First-principles data

gaseous SeCl4⁻ (doublet, anion of: selenium tetrachloride) was studied in ωB97X-D3(BJ), where its selenium–chlorine distance (centre to ligand) equals 2.335 Å, its minimum bond angle θ(Cl–Se–Cl) equals 89 deg and its widest angle at selenium between two Se–Cl bonds equals 162 deg.
Within PBE0-D3(BJ), gaseous SeClI is found to have a r(Se-Cl) between the central atom and the ligand of 2.155 Å, a r(Se-I) between the central atom and the ligand of 2.492 Å, an IAO atomic charge at the Se centre of 0.19 e and a q(Se) of the central atom from Bader analysis of 0.33 e.
gaseous SeCl(OMe) (name: chloro(methoxo)selenium) was studied in ωB97X-D3(BJ), where its Se–Cl distance equals 2.161 Å, its Se–O distance equals 1.760 Å and its chlorine–selenium–oxygen angle equals 100 deg.
Within ωB97X-D3(BJ), gaseous SeCl(OiPr) (name: chloro(isopropoxo)selenium) is found to have a Se–Cl distance of 2.164 Å, a Se–O distance of 1.756 Å and a chlorine–selenium–oxygen angle of 100 deg.
Within ωB97X-D3(BJ), gaseous SeCl(NCO)⁻ (doublet, anion of: chloro(isocyanato)selenium) is found to have a Se–Cl distance of 2.460 Å, a Se–N distance of 2.001 Å and a chlorine–selenium–nitrogen angle of 156 deg.
gaseous SeCl(NH2) was studied in PBE0-D3(BJ), where its r(Se-Cl) between the central atom and the ligand equals 2.202 Å, its r(Se-N) between the central atom and the ligand equals 1.783 Å, its IAO atomic charge at the Se centre equals 0.44 e and its q(Se) of the central atom from Bader analysis equals 0.72 e.